Computed values

| formula | symmetry | method | remark | result |
|---|---|---|---|---|
| orthorhombic Ti3SiC | Cmcm, orthorhombic | optPBE-vdW | - | density of states within about 0.2 eV of the Fermi energy 0.653 states/eV per atom |
| In2AlP2As | I4/mmm | PBEsol+D3(BJ) | - | density of states within about 0.2 eV of the Fermi energy 0.460 states/eV per atom |
| cubic calcium zinc nitride (Ca6Zn2N) | Fm-3m, cubic | r2SCAN+rVV10 | doubtful | density of states within about 0.2 eV of the Fermi energy 0.751 states/eV per atom |
| tetragonal CaCo2AsP | I4mm, tetragonal | HISS | - | density of states within about 0.2 eV of the Fermi energy 0.259 states/eV per atom; spin polarisation of the electronic states near the Fermi level 12.53 %; maximum atom-resolved spin moment 0.969 μ_B |
| PtZr | Pm-3m | AM05 | - | density of states within about 0.2 eV of the Fermi energy 1.043 states/eV per atom; mean Fermi velocity ⟨vF⟩ 5.450 10⁵ m/s |
| tetragonal PbPd6Bi intermetallic | P4/mmm, tetragonal | rSCAN | doubtful | density of states within about 0.2 eV of the Fermi energy 0.473 states/eV per atom |
| cubic TiNbZn4 intermetallic | F-43m, cubic | LDA | - | density of states within about 0.2 eV of the Fermi energy 1.138 states/eV per atom |
| Ru7Ni | Fm-3m | SCAN+rVV10 | doubtful | density of states within about 0.2 eV of the Fermi energy 0.888 states/eV per atom |